First-principles data

At the PBEsol on rescaled r²SCAN geometries level, one Cl atom captured by the C monovacancy in cubic TiC (titanium(IV) carbide) in Fm-3m (remark: not checked against measurements; the lowest interstitial has a host atom off its site, which may take a high barrier to reach) shows a common logarithm of the vacancy content per matrix atom that puts half of the Cl in Cl–vacancy complexes at 100 °C of -48.4, a common logarithm of the vacancy content per matrix atom that puts half of the Cl in Cl–vacancy complexes at 400 °C of -26.3 and a common logarithm of the vacancy content per matrix atom that puts half of the Cl in Cl–vacancy complexes at 800 °C of -16.1.

According to ωB97X-D3(BJ), the product complex of the gas-phase silylation ScCp2Cl + SiH4 → Sc(SiH3)CpCl + CpH (singlet) has a Sc–C distance (bond broken in the reaction) of 2.65 Å, a MBO(Sc–C) for the bond broken during the reaction of 0.86, a H–Si distance (bond broken in the reaction) of 3.22 Å, a MBO(H–Si) for the bond broken during the reaction of 0.00, a d(Sc–Si) for the bond formed by the reaction of 2.68 Å and a Mayer bond order of the Sc–Si bond formed in the reaction of 0.85.